Calculated properties

HSE run on C (Fd-3m), B(C)-Sn(C), charge 0, spin 1/2, about C3v symmetry, nucleus: C with 4 C at 1.52 to 1.55 Å, 5.47 Å from the atom with the most spin, mean of 3 alike finished: A(¹³C) principal value (smallest in magnitude) = 3.19 MHz, ¹³C hyperfine principal value A2 (intermediate in magnitude) = 3.31 MHz, A(¹³C) principal value (largest in magnitude) = 5.70 MHz, part of the ¹³C hyperfine constant a_iso due to core-electron spin polarization = -0.67 MHz
HSE run on 3C-SiC (F-43m), point defect Ni(Si), 3C polytype, charge +1, spin 1/2, about C3v symmetry, nucleus: C with 3 Si at 1.88 Å and 1 Ni at 1.93 Å, 1.93 Å from the atom with the most spin finished: A(¹³C) principal value (smallest in magnitude) = 38.2 MHz, ¹³C hyperfine principal value A2 (intermediate in magnitude) = 38.2 MHz, A(¹³C) principal value (largest in magnitude) = 122 MHz, part of the ¹³C hyperfine constant a_iso due to core-electron spin polarization = -30.2 MHz